## SiC₃ (11-20) surface in R3m, no. 160, slab thickness = 4.2 Å
MEAM (force field) results
γ_surf: 3.11 J m-2

## α-MgH₂ (0 0 1) surface, slab thickness = 9.0 Å
DFT-PBE results
γ_surf: 0.68 J m-2

## Na2PbO2 in P212121, (010) surface, 10.1 Å film
MACE-MPA-0+D3(BJ) (machine-learned potential) results
γ_surf: 0.85 J m-2

## NiAl₃ (11-20) surface in R-3m, no. 166, slab thickness = 7.0 Å
vdW-DF-cx results
remark: doubtful: it includes the strain energy of another functional's geometry
γ_surf: 1.60 J m-2

## ordered CdSe₀.₂Te₀.₈ (11-20) surface in R3m, no. 160, slab thickness = 9.2 Å
DFT-r2SCAN results
remark: doubtful: it includes the strain energy of another functional's geometry
γ_surf: 0.26 J m-2

## Ga₂NP (1 0 0) surface in Pmn2₁, no. 31, slab thickness = 5.2 Å
MACE-MPA-0+D3(BJ) (machine-learned potential) results
γ_surf: 0.90 J m-2

## Cd2NF in R-3m, (11-20) surface, 5.2 Å film
DFT-PBEsol results
γ_surf: 1.06 J m-2

## 2H-CuInO₂ (11-20) surface in P6₃/mmc, no. 194, slab thickness = 8.4 Å
r2SCAN+D4 results
remark: doubtful: it includes the strain energy of another functional's geometry
γ_surf: 1.18 J m-2

## Li₃Al₂GaO₆ (0 1 0) surface in C2/m, no. 12, slab thickness = 8.5 Å
vdW-DF-C09 results
remark: doubtful: it includes the strain energy of another functional's geometry
γ_surf: 2.51 J m-2

## sylvite (KCl), (0 0 1)-oriented surface, slab thickness = 9.4 Å
DFT-PBEsol results
γ_surf: 0.13 J m-2
expt.: surface energy = 0.11 J/m² ((001) face, extrapolated to 0 K, cleavage or contact angle)

## YSc2AlN4 in Cm, (010) surface, 6.3 Å film
revPBE results
remark: doubtful: it includes the strain energy of another functional's geometry
γ_surf: 2.11 J m-2

## NaAs (1 0 0) surface in P2₁2₁2₁, no. 19, slab thickness = 8.9 Å
DFT-PBEsol results
γ_surf: 0.53 J m-2